{"compound": "Sb interstitial in a-Ta50N32O18", "system": "atom relaxed after insertion at the largest voids, unweighted mean over sites", "method": "r2SCAN", "remark": "not checked against measurements; a learned potential made the glass; the glass settled further at some sites", "solution energy (against bulk Sb) [eV]": 1.12}
{"compound": "TiB2", "space_group": "P6/mmm", "system": "Ti-site Cr, rich limits from the elemental reference phases or the onset of spontaneous vacancy formation, neglecting secondary compound phases", "method": "r2SCAN", "remark": "not checked against measurements; may not be converged with the cell's size", "solution energy (Ti-rich, Cr from bulk Cr) [eV]": 2.81, "solution energy (B-rich, Cr from bulk Cr) [eV]": -0.56}
{"compound": "Ru2Al3", "space_group": "I4/mmm", "system": "Sb on Al's site, the lowest of the inequivalent sites", "method": "optB86b-vdW on r2SCAN geometries", "remark": "not checked against measurements", "solution energy (against bulk Sb and bulk Al) [eV]": 1.28}
{"compound": "Ti2N", "space_group": "P42/mnm", "system": "N-site Zn, rich limits from the elemental reference phases or the onset of spontaneous vacancy formation, neglecting secondary compound phases", "method": "optB86b-vdW on r2SCAN geometries", "remark": "not checked against measurements", "solution energy (Ti-rich, Zn from bulk Zn) [eV]": 3.14, "solution energy (N-rich, Zn from bulk Zn) [eV]": 7.49}